r2SCAN meta-GGA predicts that N_O in amorphous In-Ga-Zn-O (In:Ga:Zn = 10:1:1) (O site, first-shell In at 2.09, 2.15, 2.26 and 2.42 Å in the undefected cell) (remark: a learned potential made the glass; not checked against measurements, and a related check on crystals missed; one site in one model) has a reaction energy for filling the oxygen vacancy with ½N2 (charge state 0 → -1, Fermi level at the CBM, negative if favorable) of 0.93 eV and a reaction energy for filling the oxygen vacancy with ½N2 (charge state +2 → -1, Fermi level at the CBM, negative if favorable) of 1.53 eV.